First-principles data

- gaseous TaCl4(dmp), name: tetrachloro(3-dimethylaminopropyl)tantalum: binary-encounter-Bethe (BEB) theory on G0W0 levels//ωB97X-D3(BJ) (remark: not checked against measurements) maximum total electron-impact ionization cross section 35.4 Å², incident electron energy at maximum ionization cross section 70 eV